[r2SCAN meta-GGA] wurtzite gallium nitride, (Zn_Ga–V_Ga) defect complex, M_tot = 2 μ_B at q = -2, M_tot = 1 μ_B at q = -3, metastable state at q = -3 (remark: the pair isn't bound at some charges; such values missed their lab check): structural relaxation energy of the q = -2 state from the atomic positions of the q = -3 state = 0.38 eV, HR factor, q = -2, starting at the q = -3 geometry = 8.5, 1D effective phonon energy ħΩ, charge -2, -2/-3 CCD = 33 meV, structural relaxation energy of the q = -3 state from the atomic positions of the q = -2 state = 0.50 eV, HR factor, q = -3, starting at the q = -2 geometry = 11, 1D effective phonon energy ħΩ, charge -3, -2/-3 CCD = 39 meV
[HSE06 hybrid DFT] beta-silicon nitride, (Hf_Si–V_N) defect complex, 3-coordinate N site, mean N–Si bond length 1.74 Å, spin-only moments 1 μB (charge -2) and 0 μB (charge -3): (2−/3−) triple acceptor level above the valence band = 5.47 eV, (2−/3−) triple acceptor level below the conduction band = 0.29 eV
[RPBE//r²SCAN+rVV10] bare RuO2(110), etch step SF6(g) → 2 F (each on 1 Ru) + SF4 (near the surface, with no covalent bond to it) (SF6 breaking its S-F bond), 1.18 nm² cell (remark: not checked against measurements; its electronic state is in doubt; r2SCAN+rVV10's magnetism here may be an artefact): adsorption energy before reaction (negative if bound) = 0.37 eV, reaction energy relative to the separated reactants = -1.34 eV
[LAK on r²SCAN geometries] AlSb (F-43m) with O on 1.56% of the Sb sites (2.7×10²⁰ cm⁻³), periodic array of neutral dopants, at the undoped r2SCAN+rVV10 lattice, site symmetry 3m, no spin-orbit coupling (remark: not checked against measurements): CBM-referenced L-valley energy of the dopant-free host = 0.216 eV, change with doping in the height of the L valley above the conduction band edge = 0.025 eV, energy separation of the Γ valley from the lowest conduction band minimum in the undoped crystal = 0.706 eV
[RPBE//r²SCAN+rVV10] clean bixbyite Sc2O3(111), reaction Sc* + WCl6(g) → [1 W in Sc's place, with 3 Cl adsorbed]* + ScCl3(g) at a top Sc atom (originally bonded to 5 O), 1.67 nm² slab cell (remark: not checked against measurements): conversion energy ΔE_conv = -4.40 eV
[GGA-PBEsol] α-cristobalite SiO2(101) surface with 4.9 single silanol groups per nm², band of the Si-O stretch of OH bonded to Si (mixed with the bend of OH bonded to Si; motion of the slab's own bonds; the higher in wavenumber of 2 such; 4 modes per cell), 1.6 nm² per periodic cell (remark: such values missed their lab check in r2SCAN+rVV10): intensity-weighted harmonic frequency ΣI_iω_i/ΣI_i = 947 1/cm
[PBE0-D3(BJ)/SMD//B3LYP-D4] the aqueous cleavage of the Si-C bond of SiF3-CH2CH2SiH3 (a cluster model of SiC or SiCO) by HF, 3 further explicit waters, etchant at 1 mol/L, associative path (remark: this method missed its lab check): effective activation Gibbs energy at 25 °C (maximum rise above the lowest preceding minimum, reactants included) = 133.9 kJ mol⁻¹, decadic logarithm of the Eyring–Polanyi rate per bond in s⁻¹ at 25 °C with etchant at 1 mol dm⁻³ = -10.7
[r²SCAN on HSE06 geometries] HfO2 (Pca21), Y on Hf's site, charge 0, spin 1/2, about C1 symmetry, nucleus: Hf with 7 O at 2.03 to 2.25 Å, 2.25 Å from the atom with the most spin (remark: a lower, rearranged state exists; the defect's images may have set the spin's place; the electron may be partly the host's own; the isotropic part lacks core polarization): Hf-177 isotropic HFCC = -9.20 MHz, ¹⁷⁷Hf dipolar HFC A_dip (A∥ = A_iso + 2A_dip) = 0.33 MHz
[rev-vdW-DF2//r²SCAN+rVV10] Ge(110), H-capped at every top Ge atom, with Cl in place of 4.4 H per nm², reaction H(surface) + HCl(g) → Cl(surface) + H2(g), 1.36 nm² slab cell (remark: r2SCAN+rVV10 missed its lab check on metals): mean energy change of the reaction on going from zero to this coverage = -0.71 eV, coverage-averaged reaction energy, 2.2 nm⁻² → this coverage = -0.67 eV
[CCSD(T)//ωB97X-D3(BJ)] gas-phase protolysis TiH2CpCl + H2 → TiH3Cp + HCl (remark: the same calculation in ωB97M-V missed its lab check on transition metals' reaction enthalpies): ΔrH(298 K) = 211.8 kJ mol⁻¹
[r²SCAN-D4//ωB97X-D3(BJ)] the gas-phase protolysis ReF6 + CH3OH → Re(CH3O)F5 + HF (remark: the same calculation in ωB97M-V missed its lab check on transition metals' reaction enthalpies; strong spin-orbit coupling is left out): ΔrH(298 K) = -41.8 kJ mol⁻¹
[r²SCAN+rVV10] bare monoclinic ZrO2(-111), Si atom (bonded to O and 3 C) of intact adsorbed SiMe3(OMe), coverage 0.75 per nm² (remark: at best metastable, as a reacted form is lower): d(Si–O) = 1.70 Å, Si-C bond length (min) = 1.85 Å, longest Si-C bond distance = 1.86 Å, z − z(top heavy atom of the adsorbate-free surface) = 2.5 Å
[harmonic transition-state theory on r²SCAN+rVV10//rev-vdW-DF2] reaction Ta(CH3C(CH2)(CH3)N)(N(CH3)2)3* → Ta(N(CH3)2)3* + CH3C(CH2)(CH3)N* on N-terminated ε-TaN(10-11) (remark: the same calculation in rev-vdW-DF2 missed its lab check on barriers): log10(kf/s⁻¹) at 200 °C = -3.9, log10(kf/s⁻¹) at 300 °C = -1.0, log10(kf/s⁻¹) at 400 °C = 1.1, common logarithm of the rate constant of the back reaction in s⁻¹ per site, at 300 °C and unit coverages = -12.3
[ωB97M-V/SMD//B3LYP-D4 with no outer waters] aqueous [Rh(C2H4NO2)(H2O)4]²⁺ ion, octahedral, singlet, ligand bound by 1 amine N and 1 carboxyl O; ligand, in any protonation state: glycinate: Wiberg bond order of the Rh–O(carboxyl) bond = 0.49, ligand amine N–Rh Wiberg bond order = 0.53, lowest Rh–O(H2O) WBI = 0.27, maximum Rh–OH₂ Wiberg bond index = 0.35
[r2SCAN meta-GGA] a regular Si-Si bond near the interface of SiO2 on relaxed Si0.5Ge0.5(001), 0.7 Å into the Si0.5Ge0.5 from interface 2, total charge 0, reaction: Si-Si + H2O → Si-OH + H-Si (remark: one path at one site in one model; not checked against measurements): ΔEIS vs. neutral site + H2O(g) = 0.06 eV, ETS − E(site⁰) − E(H2O, gas) = 1.81 eV, EFS − E(site⁰) − E(H2O, gas) = 0.26 eV
[r²SCAN+rVV10] Si(100)-(2×1), with one F on each dimer atom, N atom (bonded to 2 C and Hf, and to Si of the surface) of intact adsorbed HfCp(NMe2)3, coverage 0.85 per nm² (remark: partly dissociated, with a bond stretched by over 18%; at best metastable, as a reacted form is lower): N-C bond length (min) = 1.47 Å, longest N-C bond distance = 1.49 Å, d(N–Hf) = 2.44 Å, interatomic distance of the N-Si bond (adsorbate to substrate) = 1.85 Å, z − z(top heavy atom of the adsorbate-free surface) = 0.2 Å